DFT results

Sc$_{4}$AsTe$_{3}$ [Cmmm] / DFT-r2SCAN / Drude plasma frequency in the a direction: 2.5 eV / b-axis plasma energy: 3.0 eV / ħω_p,c: 3.3 eV